{"formula": "AlAs8Ga3In4", "sg": "Pm, no. 6", "case": "neutral point defect V_In (site 3 of 4), 32-atom cell, from the pure elements", "xc": "r2SCAN+D3(BJ)-ATM", "remark": "doubtful", "formation energy E_f [eV]": 3.8}
{"formula": "AlCoF6", "sg": "R-3, no. 148", "case": "point defect Sn_Al, 1 in 4", "xc": "r2SCAN+rVV10", "remark": "doubtful: the run may have ended in a false, metastable or unconverged electronic or spin state", "mean density of states in a window of roughly ±0.4 eV centred on E_F [states/eV per atom]": 0.224, "near-E_F spin polarization [%]": -100, "total spin moment per cell [Bohr magnetons]": 15, "maximum spin magnetic moment on a single atom [Bohr magnetons]": 3.150}
{"formula": "Sm-type Li(0001)", "case": "22.3 Å film", "xc": "BLYP", "mean density of states in a window of roughly ±0.2 eV centred on E_F [states/eV per atom]": 0.513}
{"formula": "Cu3Sn2Bi", "sg": "P63/mmc", "xc": "MACE-MPA-0 (machine-learned potential)", "bulk modulus K [GPa]": 66}
{"formula": "OsRuTe4(110)", "sg": "P2/m, no. 10", "case": "9.6 Å film", "xc": "HISS+SOC", "calculated energy band gap [eV]": 1.2}
{"formula": "Ag4ScTi(101)", "sg": "P4/mmm, no. 123", "case": "12.8 Å film", "xc": "HSE06", "remark": "doubtful: it includes the strain energy of another functional's geometry", "surface energy [J/m²]": 1.4}
{"formula": "SrAuP", "sg": "P-6m2", "xc": "r2SCAN+SOC", "mean density of states in a window of roughly ±0.4 eV centred on E_F [states/eV per atom]": 0.161}
{"formula": "Al3In3Rb4", "sg": "Imm2, no. 44", "xc": "HSE06", "avg. distance from Al to its 4 NNs [Å]": 2.862}
{"formula": "CdGa2HfO6(10-10)", "sg": "P-3m1, no. 164", "case": "5.9 Å film", "xc": "HSE06", "calculated energy band gap [eV]": 3.1}
{"formula": "CaGa2Sn", "sg": "Pnma", "case": "Bi substituting for Sn, 1 in 8", "xc": "vdW-DF2", "remark": "doubtful", "mean density of states in a window of roughly ±0.4 eV centred on E_F [states/eV per atom]": 0.310}
{"formula": "chalcopyrite AgAlSe2", "case": "point defect Na_Ag, 1 in 10", "xc": "PBEsol", "substitution energy E_sub [eV]": -1.6}
{"formula": "Zr3NbCo8", "sg": "R3m", "xc": "HSE06", "E_f [eV per atom]": 0.3}
{"formula": "InNiO3(001)", "sg": "Pnma, no. 62", "case": "10.2 Å film", "xc": "BEEF-vdW", "remark": "doubtful: it includes the strain energy of another functional's geometry", "surface energy [J/m²]": 1.1}
{"formula": "LaTeO4F", "sg": "C2/m", "case": "neutral Te vacancy, 28-atom cell", "xc": "r2SCAN+D4", "total spin moment per cell [Bohr magnetons]": 2, "maximum spin magnetic moment on a single atom [Bohr magnetons]": 0.861}
{"formula": "Cl4HgK2", "sg": "C2/m, no. 12", "xc": "r2SCAN", "remark": "doubtful", "reciprocal of the direction-averaged inverse hole effective mass [m_e]": 1.466}
{"formula": "GeMo2Si7W2", "sg": "P4mm, no. 99", "case": "neutral point defect V_W (next to 4 Ge and 6 Si), 48-atom cell", "xc": "PBEsol", "mean density of states in a window of roughly ±0.4 eV centred on E_F [states/eV per atom]": 0.196}